compound & case & theory & remark & result \\
\hline
pristine (001) facet of C54-type TiSi₂ & surface Ti atom (bonded to 8 Si, and to O and C of the adsorbate; 0.1 Å above the adsorbate-free surface's top heavy atom) beside reacted Co(CO)3(NO) (split into C3CoO3 (on Si and Ti), N (on Si and Ti) and O (on Si and Ti)), adsorbed at a surface density of 0.64 × 10¹⁴ per cm² & PBEsol ΔSCF on r2SCAN+rVV10 geometries & its lab check passed, but had no case like this; the thin slab distorts; the surface is metastable, as it has a lower form; other products may be lower & XPS chemical shift of Ti 2p3/2 from the substrate component 0.64 eV \\
hydroxylated (001) surface of anatase TiO₂ with 4.7 terminal OH groups per nm² & surface Ti atom (bonded to 6 O; 1.5 Å below the adsorbate-free surface's top heavy atom) beside intact adsorbed HfI4, adsorbed at a surface density of 0.78 × 10¹⁴ per cm² & r2SCAN ΔSCF on r2SCAN+rVV10 geometries & its lab check passed, but had no case like this; the real surface's full reconstruction is left out; less sure, as electrons probably drifted into a level that the hole pulls down; less sure for a transition metal in a compound & XPS chemical shift of Ti 2p3/2 from the substrate component 0.14 eV; final-state term of ΔEB(Ti 2p3/2) relative to the substrate peak -0.23 eV \\
bare W(110) & Ti atom (in C4H12N2Ti; bonded to 2 N, and to 3 W of the surface) of the adsorbed product of the step Ti(NMe2)3* → Ti(NMe2)2* + NMe2* (earlier: Ti(NMe2)4 dissociates at its bond to NMe2), coverage 0.88 per nm² & RPBE ΔSCF on r2SCAN+rVV10 geometries & not checked against measurements; the product may have lower forms; less sure for a transition metal in a compound & core-level Ti 2p3/2 binding-energy shift (relative to Ti bonded to 4 N in gaseous Ti(NMe2)4, after adding the adsorbate-free surface's work function) -1.67 eV \\
TiN(111), with a full layer of NH in the places of the next N & surface Ti atom (bonded to 2 N, and to 3 O of the adsorbate; 1.4 Å above the adsorbate-free surface's top heavy atom) beside reacted O3 (split into HO2 (with H from the slab, on Ti) and O (on Ti)), coverage 1.08 per nm² & r2SCAN ΔSCF on r2SCAN+rVV10 geometries & its lab check passed, but had no case like this; an idealized termination; other products may be lower & XPS chemical shift of Ti 2p3/2 from the substrate component 0.62 eV; initial-state contribution to the substrate-referenced titanium 2p3/2 binding-energy shift -1.07 eV; final-state term of ΔEB(Ti 2p3/2) relative to the substrate peak 1.69 eV \\